Calculated properties

## bare TiN(100) vs. a-SiO2, σ(OH) = 4.1 nm⁻², initial uptake of RuO4 after the inhibitor pivalic acid (100 Pa; a layer with a one-molecule gap in each cell wherever it stays), precursor gas at 10 Pa
transition-state theory on r2SCAN+rVV10 (no better than guessing on published processes) results
remark: this method missed its lab check on sticking probabilities; first steps on ideal surfaces, not a film's selectivity; one patch of a glass that a learned potential made; the slab has a lower form; this approach missed its lab check on selectivity; uptake on TiN(100) is rough
orders of magnitude in uptake-rate ratio, TiN(100) over SiO2, at 150 °C: 12.9
orders of magnitude in uptake-rate ratio, TiN(100) over SiO2, at 250 °C: 11.1